We ran vdW-DF3-opt2 on Ga substituting for B in h-BN (space group P63/mmc) (12.5% Ga) and found that its calculated largest energy gap near the Fermi level is 2.201 eV and its calculated gap between the highest occupied and lowest unoccupied levels is 2.201 eV. Experiment gives undoped BN (hexagonal, P63/mmc) a band gap of 6.4 eV (approximate). We ran BEEF-vdW on a (0001) slab of Bi2Mg3 (about 14 Å thick, with antimony in place of the outermost bismuth) and found that its valence band maximum below the vacuum level is 5.44 eV. We ran AM05 on a neutral Pd vacancy (V_{Pd}) (site 3 of 5) in AgHfPd14 (space group P4/mmm) (32-atom supercell) and found that its electronic DOS in a window of about ±0.4 eV centered on the Fermi energy is 1.178 states/eV per atom. We ran r²SCAN on Sb substituting for Ag (Sb_{Ag}) in AgTi2 (space group I4/mmm) (1/9 substitution) and found that its electronic DOS in a window of about ±0.4 eV centered on the Fermi energy is 0.836 states/eV per atom. When an isolated sheet of F6MgMo (space group C2/m) (1 ML) is calculated with r²SCAN+D3(BJ)-ATM, the valence band maximum below the vacuum level is 6.58 eV. When a neutral Si vacancy (V_{Si}) (next to 2 Hf, 9 Si and 3 Ti) in Hf2NbSi8Ti (space group C222) (36-atom cell, chemical potentials of the pure elements) is calculated with PET-OMat-S (machine-learned potential) (remark: doubtful), the formation energy is 1.60 eV. We ran PBEsol on Al3B4Ca2GaO14 (space group R3) and found that its atomic volume is 13.3 Å³ per atom. We ran r²SCAN+SOC on La3PSe2(001) (space group Immm) (12.8-Å-thick slab) and found that its surface energy per unit area is 0.80 J/m^2. When a neutral C vacancy (Vac_{C}) in C2GaMgV4 (space group P-6m2) (32-atom cell, chemical potentials of the pure elements) is calculated with LDA (remark: doubtful: it includes the strain energy of another functional's geometry), the formation energy is 3.36 eV. When ZrMnZn4 (space group F-43m) is calculated with HSE12, the electronic DOS in a window of about ±0.4 eV centered on the Fermi energy is 0.391 states/eV per atom, the spin polarisation near the Fermi level is -43.85 % and the max. atomic spin moment ms is 4.077 Bohr magnetons. We ran r²SCAN on a neutral Ru antisite on the Zn site (Ru_{Zn}) in GaPdRuZn (space group F-43m) (32-atom cell, chemical potentials of the pure elements) and found that its formation energy is 2.11 eV. When Cu substituting for Pt (Cu_{Pt}) (site 2 of 3) in AlPt5 (space group C2/m) (1/30 substitution) is calculated with PET-MAD-S 1.6 (machine-learned potential), the substitution energy is -0.01 eV.